Calculated properties

Q: What does rev-vdW-DF2 give for interstitial Ni inside the layer in free-standing monolayer 2H-MoS2 (remark: the same atoms are lower as another defect; not checked against measurements)?
A: The formation energy when neutral (from fcc Ni) is 6.35 eV.